| Crystal | Symmetry | Case | Theory | Result | lab value |
|---|---|---|---|---|---|
| Cr2Al3SiC | Fd-3m | - | PBEsol | largest atomic moment 2.21 μB; magnetisation 0.00 T; size of the spin polarisation at Fermi level 0.00 %; lead of parallel spins over the best other order -31 meV per magnetic atom | - |
| Hf2MgN3(101) surface | Pnma | - | r2SCAN | surface energy 1.8 J/m2 | - |
| InPdSb | P42/mmc | - | r2SCAN | volume 23 Å³/atom | - |
| Bi2O7Th2 | Fd-3m | - | r2SCAN | computed band gap 1.4 eV | - |
| Mo4CrGe3 | I4/mcm | (110) surface | r2SCAN | surface energy 1.8 J/m2 | - |
| CaF6Pa | Fm-3m | - | HSE06 | computed band gap 3.5 eV | - |
| BCsNa2O3 | Pmmn | - | r2SCAN | formation energy -2.0 eV/atom | - |
| grossular garnet Al2Ca3O12Si3 | - | - | r2SCAN | formation energy -3.3 eV/atom | formation enthalpy -6646 kJ/mol (298 K) |
| MgIn10Se10S6 | P2/m | - | r2SCAN+rVV10 | binding energy of a hydrogen-like donor 5.9 meV; orbital radius of a hydrogen-like donor 79.0 Å; static permittivity that screens a point charge 15.4 | - |
| BiLa3N | Pm-3m | - | r2SCAN+rVV10 | shear modulus 42 GPa; Young's modulus 107 GPa | - |
| SbScZnZr5 | Immm | - | r2SCAN+rVV10 | magnetic moment 0.0 μB/atom | - |
| Fe24Ni23Zr | Fmmm | - | PBEsol | formation energy 0.0 eV/atom | - |
| K2NbO6Ta | P4mm | - | HSE06 | computed band gap 3.2 eV | KTa0.5Nb0.5O3 (alloy): band gap 3.6 eV |
| Ga2Ti5(001) surface | P21/m | - | PBEsol | surface energy 2.1 J/m2 | - |
| In2P4SnZn | I-42m | - | r2SCAN | volume 24 Å³/atom | - |
| CoO7TeTl2 | Imma | - | r2SCAN+U | shear modulus 61 GPa; Young's modulus 161 GPa | - |